Simulation summary

* thermal atomic layer deposition of molybdenum on molybdenum (110) by alternating exposures to first Mo((CH3)3CN)2(N(CH3)2)2 and then (CH3)3CNH2, doses: 10 Pa for 2 s then 100 Pa for 10 s, with 5 s purges: a mean-field microkinetic model on RPBE//rev-vdW-DF2 (worse than guessing on published processes) (remark: this model missed its lab check; the model has no sink for the precursor's carbon, so any that stays limits growth; saturation is unsure, as dense layers rebuild the surface; no growth of Mo, with solid Mo2C favoured; that may be false, as this functional puts deposition too far uphill) net number of Mo atoms deposited per unit area per cycle at 100 °C 0.00 atoms/nm², net number of Mo atoms deposited per unit area per cycle at 200 °C 0.00 atoms/nm², net number of Mo atoms deposited per unit area per cycle at 300 °C 0.00 atoms/nm², net number of Mo atoms deposited per unit area per cycle at 400 °C 0.00 atoms/nm²
* α-quartz SiO2, Ga-for-Si substitution (Ga(Si)), charge +1, spin 1, about C1 symmetry, nucleus: Si with 4 O at 1.58 to 1.69 Å, 1.69 Å from the atom with the most spin, the lower in isotropic coupling's size of 2 such: PBEsol on HSE06 geometries (remark: HSE06, which gave the structure, may spread the hole too far; the isotropic part lacks core polarization) ²⁹Si isotropic hf coupling (Axx + Ayy + Azz)/3 11.3 MHz, A_dip(²⁹Si) (A∥ = A_iso + 2A_dip) 0.13 MHz